DFT results

Within ωB97M-V//ωB97X-D3(BJ), gaseous BCl2(PH3) (name: dichloro(phosphine)boron) is found to have a change in cation energy upon geometry optimization from the neutral structure of -0.49 eV and an anion energy change on optimisation from the neutral molecule's geometry of -0.71 eV.

gaseous HfCp(OH) (name: (cyclopentadienyl)(hydroxo)hafnium) was studied in ωB97M-V//ωB97X-D3(BJ) (remark: spin-contaminated), where its change in cation energy upon geometry optimization from the neutral structure equals -0.29 eV and its anion energy change on optimisation from the neutral molecule's geometry equals -0.02 eV.

Within ωB97M-V//ωB97X-D3(BJ), gaseous CuCl(PH3) (name: chloro(phosphine)copper) is found to have a change in cation energy upon geometry optimization from the neutral structure of -0.13 eV.

Within ωB97M-V//ωB97X-D3(BJ), gaseous SnPhCl3 (name: trichloro(phenyl)tin) is found to have a change in cation energy upon geometry optimization from the neutral structure of -0.26 eV and an anion energy change on optimisation from the neutral molecule's geometry of -1.55 eV.

Within ωB97M-V//ωB97X-D3(BJ), gaseous Si(tBu)Cl2 (name: (tert-butyl)dichlorosilicon) is found to have a change in cation energy upon geometry optimization from the neutral structure of -1.06 eV and an anion energy change on optimisation from the neutral molecule's geometry of -0.87 eV.

gaseous RuF3Cl (name: chlorotrifluororuthenium) was studied in ωB97M-V//ωB97X-D3(BJ) (remark: a ground state's spin is unsure; spin-contaminated), where its change in cation energy upon geometry optimization from the neutral structure equals -1.17 eV.

Within ωB97M-V//ωB97X-D3(BJ), gaseous MnI(CO)2 (name: dicarbonyliodomanganese) is found to have a change in cation energy upon geometry optimization from the neutral structure of -0.52 eV.

Within ωB97M-V//ωB97X-D3(BJ), gaseous IrCp(C2Me2) (name: (2-butyne)(cyclopentadienyl)iridium) is found to have a change in cation energy upon geometry optimization from the neutral structure of -0.60 eV.

gaseous FeS2 (name: iron disulfide) was studied in ωB97M-V//ωB97X-D3(BJ) (remark: a ground state's spin is unsure; spin-contaminated), where its energy change of the cation on relaxation from the neutral geometry (with rearrangement) equals -2.45 eV and its anion energy change on optimisation from the neutral molecule's geometry equals -0.35 eV.

Within ωB97M-V//ωB97X-D3(BJ), gaseous SiMe(NC4H8) (name: methyl(pyrrolidino)silicon) is found to have a change in cation energy upon geometry optimization from the neutral structure of -0.42 eV.

Within ωB97M-V//ωB97X-D3(BJ), gaseous Zn(SiMe3)2 (name: bis(trimethylsilyl)zinc) is found to have a change in cation energy upon geometry optimization from the neutral structure of -0.56 eV.

Within ωB97M-V//ωB97X-D3(BJ), gaseous ZrF2(NMe2)2 (name: bis(dimethylamido)difluorozirconium) is found to have a change in cation energy upon geometry optimization from the neutral structure of -0.71 eV.

Within ωB97M-V//ωB97X-D3(BJ), gaseous Co(O)H2 (name: dihydridooxocobalt) (remark: a species has a lower, rearranged form; the neutral has a lower form) is found to have an energy change of the cation on relaxation from the neutral geometry (with rearrangement) of -5.90 eV.

gaseous C6F12O (name: perfluoro(2-methyl-3-pentanone)) was studied in ωB97M-V//ωB97X-D3(BJ), where its change in cation energy upon geometry optimization from the neutral structure equals -0.48 eV and its anion energy change on optimisation from the neutral molecule's geometry equals -0.65 eV.

gaseous Zr(NMe2)2 (name: bis(dimethylamido)zirconium) was studied in ωB97M-V//ωB97X-D3(BJ) (remark: a ground state's spin is unsure; spin-contaminated; not a one-electron transition, so may not be a spectrum's first strong band), where its change in cation energy upon geometry optimization from the neutral structure equals -0.19 eV.

Within ωB97M-V//ωB97X-D3(BJ), gaseous Ir(OAc)2 (name: bis(acetato)iridium) is found to have a change in cation energy upon geometry optimization from the neutral structure of -0.18 eV and an anion energy change on optimisation from the neutral molecule's geometry of -0.14 eV.

Within ωB97M-V//ωB97X-D3(BJ), gaseous SnMe3(NEt2) (name: (diethylamido)trimethyltin) is found to have a change in cation energy upon geometry optimization from the neutral structure of -0.57 eV.

Within ωB97M-V//ωB97X-D3(BJ), gaseous CFCl2Br (name: bromodichlorofluoromethane) is found to have a negative of the cation's reorganisation energy from the neutral geometry (cation fragments into a loose complex) of -0.59 eV.

gaseous Ir(allyl)(CO) (name: (allyl)(carbonyl)iridium) was studied in ωB97M-V//ωB97X-D3(BJ), where its change in cation energy upon geometry optimization from the neutral structure equals -0.21 eV and its anion energy change on optimisation from the neutral molecule's geometry equals -0.15 eV.

Within ωB97M-V//ωB97X-D3(BJ), gaseous BCl(OtBu) (name: (tert-butoxo)chloroboron) is found to have a change in cation energy upon geometry optimization from the neutral structure of -1.82 eV and an adiabatic minus vertical energy of the anion (relaxed anion is a loose complex of fragments) of -1.00 eV.

Within ωB97M-V//ωB97X-D3(BJ), gaseous InMe2(nBu) (name: butyldimethylindium) is found to have a change in cation energy upon geometry optimization from the neutral structure of -1.08 eV.

Within ωB97M-V//ωB97X-D3(BJ), gaseous Ru(C2Me2)(CO)4 (name: (2-butyne)tetracarbonylruthenium) is found to have a change in cation energy upon geometry optimization from the neutral structure of -1.04 eV.

gaseous NbOF (name: fluorooxoniobium) was studied in ωB97M-V//ωB97X-D3(BJ), where its change in cation energy upon geometry optimization from the neutral structure equals -0.11 eV.

gaseous Sn(OtBu)2 (name: bis(tert-butoxo)tin) was studied in ωB97M-V//ωB97X-D3(BJ), where its change in cation energy upon geometry optimization from the neutral structure equals -0.37 eV and its anion energy change on optimisation from the neutral molecule's geometry equals -0.26 eV.

Within ωB97M-V//ωB97X-D3(BJ), gaseous MoO2Cl2(NHMe2) (name: dichloro(dimethylamine)dioxomolybdenum) is found to have a negative of the cation's reorganisation energy from the neutral geometry (cation fragments into a loose complex) of -1.94 eV and an anion energy change on optimisation from the neutral molecule's geometry of -0.52 eV.

gaseous MoFCl4 (name: tetrachlorofluoromolybdenum) was studied in ωB97M-V//ωB97X-D3(BJ), where its change in cation energy upon geometry optimization from the neutral structure equals -0.29 eV and its anion energy change on optimisation from the neutral molecule's geometry equals -0.37 eV.

Within ωB97M-V//ωB97X-D3(BJ), gaseous MnCp(NH2) (name: amido(cyclopentadienyl)manganese) is found to have a change in cation energy upon geometry optimization from the neutral structure of -0.22 eV and an anion energy change on optimisation from the neutral molecule's geometry of -0.14 eV.

Within ωB97M-V//ωB97X-D3(BJ), gaseous CF3CF2CH3 (name: 1,1,1,2,2-pentafluoropropane) is found to have a change in cation energy upon geometry optimization from the neutral structure of -1.33 eV.

Within ωB97M-V//ωB97X-D3(BJ), gaseous GeOF2 (name: difluorooxogermanium) is found to have a change in cation energy upon geometry optimization from the neutral structure of -0.48 eV and an anion energy change on optimisation from the neutral molecule's geometry of -1.40 eV.

gaseous CoCl(NH2) (name: amidochlorocobalt) was studied in ωB97M-V//ωB97X-D3(BJ) (remark: a ground state's spin is unsure), where its change in cation energy upon geometry optimization from the neutral structure equals -0.14 eV.

Within ωB97M-V//ωB97X-D3(BJ), gaseous SnCl3(OCH2CF3) (name: trichloro(2,2,2-trifluoroethoxo)tin) is found to have a change in cation energy upon geometry optimization from the neutral structure of -0.83 eV and an anion energy change on optimisation from the neutral molecule's geometry of -1.41 eV.

gaseous Ga(SiH3) (name: (silyl)gallium) was studied in ωB97M-V//ωB97X-D3(BJ), where its change in cation energy upon geometry optimization from the neutral structure equals -0.32 eV and its anion energy change on optimisation from the neutral molecule's geometry equals -0.08 eV.